[HSE06] IGZO (P2/m), Li–H complex (Li_Zn–H_i), ordered alloy structure (remark: shallow levels aren't counted): maximum stable defect charge q = 1 e, lowest stable q = 0 e
[HSE06] 2H-tungsten diselenide, O–H complex (O_Se–H_i) (remark: shallow levels aren't counted): maximum stable defect charge q = 1 e, lowest stable q = -1 e
[HSE06] boron nitride (F-43m), O–vacancy complex (ON–VB) (remark: shallow levels aren't counted): maximum stable defect charge q = 1 e, lowest stable q = -2 e
[HSE06] cuprite (cuprous oxide), Cu-site Zn (ZnCu) (remark: shallow levels aren't counted): maximum stable defect charge q = 1 e, lowest stable q = -1 e
[HSE06] alpha-quartz SiO2 (P3221), Mg on Si's site next to interstitial Cu (remark: Mg_Si–Cu_i can rearrange into a lower defect; shallow levels aren't counted): maximum stable defect charge q = 2 e
[HSE06] wurtzite AlN (P63mc), interstitial N next to interstitial N (remark: shallow levels aren't counted): maximum stable defect charge q = 2 e
[HSE06] cubic aluminum arsenide, interstitial H (H_i) (remark: shallow levels aren't counted): maximum stable defect charge q = 1 e, lowest stable q = -1 e
[HSE06] diamond-cubic germanium (Fd-3m), substitutional N (NGe) (remark: shallow levels aren't counted): maximum stable defect charge q = 1 e, lowest stable q = -1 e